Q: What does DFT-r2SCAN give for Hf3SnO8 (P2) (at 600 K)?
A: The median free path ℓ of the phonons that carry heat is 25 nm, the median group velocity v_g of the heat carriers is 2.6 km s⁻¹ and the median relaxation time of heat-carrying phonons is 8.4 ps.

Task: estimate the r²SCAN+rVV10 result for orthorhombic Sr₂MgP₂ (Cmc2₁, no. 36) (at 300 K).
Answer: median free path ℓ of the phonons that carry heat 49 nm, median group velocity v_g of the heat carriers 2.7 km s⁻¹ and median relaxation time of heat-carrying phonons 17 ps

Task: estimate the DFT-r2SCAN result for tetragonal BaAlGeF (P4/nmm, no. 129) (at 300 K).
Answer: median free path ℓ of the phonons that carry heat 20 nm, median group velocity v_g of the heat carriers 2.0 km s⁻¹ and median relaxation time of heat-carrying phonons 11 ps

Q: What does r²SCAN+U give for orthorhombic manganese sulphate (Cmcm, no. 63) (at 600 K)?
A: The median free path ℓ of the phonons that carry heat is 4.5 nm, the median group velocity v_g of the heat carriers is 2.9 km s⁻¹ and the median relaxation time of heat-carrying phonons is 1.4 ps.

Task: estimate the r²SCAN+rVV10 result for gamma-germanium monoselenide (at 600 K).
Answer: median free path ℓ of the phonons that carry heat 15 nm, median group velocity v_g of the heat carriers 1.9 km s⁻¹ and median relaxation time of heat-carrying phonons 6.1 ps

Q: What does DFT-r2SCAN give for triclinic copper(II) molybdate (P1̄, no. 2) (at 600 K)?
A: The median free path ℓ of the phonons that carry heat is 9.1 nm, the median group velocity v_g of the heat carriers is 2.9 km s⁻¹ and the median relaxation time of heat-carrying phonons is 3.0 ps.

Q: What does DFT-r2SCAN give for cubic HfFeRuGe (F4̄3m, no. 216) (at 300 K)?
A: The median free path ℓ of the phonons that carry heat is 39 nm, the median group velocity v_g of the heat carriers is 2.7 km s⁻¹ and the median relaxation time of heat-carrying phonons is 13 ps.

Task: estimate the DFT-r2SCAN result for anticotunnite magnesium silicide (at 300 K).
Answer: median free path ℓ of the phonons that carry heat 8.0 nm, median group velocity v_g of the heat carriers 3.3 km s⁻¹ and median relaxation time of heat-carrying phonons 2.3 ps

Q: What does r²SCAN+rVV10 give for hexagonal indium zinc sulfide (P3̄m1, no. 164) (at 300 K)?
A: The median free path ℓ of the phonons that carry heat is 30 nm, the median group velocity v_g of the heat carriers is 2.1 km s⁻¹ and the median relaxation time of heat-carrying phonons is 13 ps.

Q: What does r²SCAN+U give for monoclinic FeB₄O₇ (P2₁/m, no. 11) (at 300 K)?
A: The median free path ℓ of the phonons that carry heat is 28 nm, the median group velocity v_g of the heat carriers is 4.9 km s⁻¹ and the median relaxation time of heat-carrying phonons is 5.9 ps.

Q: What does DFT-r2SCAN give for hexagonal AuInS₂ (P6₃/mmc, no. 194) (at 600 K)?
A: The median free path ℓ of the phonons that carry heat is 29 nm, the median group velocity v_g of the heat carriers is 2.1 km s⁻¹ and the median relaxation time of heat-carrying phonons is 14 ps.

Task: estimate the r²SCAN+rVV10 result for orthorhombic Y₂SeS₂ (Immm, no. 71) (at 600 K).
Answer: median free path ℓ of the phonons that carry heat 12 nm, median group velocity v_g of the heat carriers 2.5 km s⁻¹ and median relaxation time of heat-carrying phonons 5.5 ps